First-principles data

Crystal; Symmetry; Method; Vibrational free energy (50 K) [meV/atom]; Vibrational free energy (100 K) [meV/atom]; Vibrational free energy (200 K) [meV/atom]; Vibrational free energy (298 K) [meV/atom]; Vibrational free energy (600 K) [meV/atom]; Vibrational free energy (1000 K) [meV/atom]
Mo2K2O7; P-1; DFT-r2SCAN; 65; 62; 48; 27; -75; -265
Be2SiO4; R-3; DFT-r2SCAN; 111; 111; 108; 101; 53; -59
CuSm2CsSe4; Cmcm; r2SCAN+rVV10; 21; 15; -12; -50; -210; -484
VO12S3; P-1; r2SCAN+rVV10; 93; 91; 82; 67; -12; -166
Ba2CuUO6; I4/m; DFT-r2SCAN; 48; 45; 30; 6; -107; -315
CuInZrS3; P21/m; DFT-r2SCAN; 31; 26; 4; -29; -170; -417
Al4Sc2Sr6O15; C2; DFT-r2SCAN; 65; 64; 53; 35; -56; -232
InCuSrSe3; P21/m; r2SCAN+rVV10; 22; 16; -8; -45; -201; -468